formula, case, functional, remark, A_iso(²⁹Si) [MHz], anisotropic part b of the silicon-29 hyperfine interaction (where A∥ = a + 2b) [MHz]
4H-carborundum, "F substituting for C adjacent to Sc substituting for Si, 4H polytype, charge +1, spin 1/2, on the hexagonal site of C and the quasi-cubic site of Si, about Cs symmetry, nucleus: Si with 4 C at 1.87 to 1.90 Å, 2.92 Å from the atom with the most spin, mean of 2 alike", r²SCAN on HSE06 geometries, the isotropic part lacks core polarization, -30.3, -2.21
diamond cubic elemental silicon, "monovacancy adjacent to an interstitial Li atom, charge +1, spin 1, about C3v symmetry, nucleus: Si with 4 Si at 2.35 to 2.39 Å, 6.68 Å from the atom with the most spin, mean of 3 alike", HSE06, the isotropic part lacks core polarization, 3.22, 1.15